DFT results

| compound | system | method | remark | log10 of the site-normalised net rate (s⁻¹) at 150 °C, parallel reactions not considered | log10 of the site-normalised net rate (s⁻¹) at 250 °C, parallel reactions not considered | log10 of the site-normalised net rate (s⁻¹) at 350 °C, parallel reactions not considered |
|---|---|---|---|---|---|---|
| bare Cu(111) | reaction Hf(OiPr)4 → C12H27HfO4* + H* (by C-H scission; Hf(OiPr)4 = tetraisopropoxohafnium) at a full inhibitor layer of aniline (bound by aniline → C6H6N* + ½ H2; 5.4 per nm²), less one molecule per cell,, 1.48 nm² cell, gas at 10 Pa | transition-state theory on optB88-vdW//r2SCAN+rVV10 | not checked against measurements; assumes that the H is carried off; with estimated vibrations | -11.0 | -9.6 | -8.6 |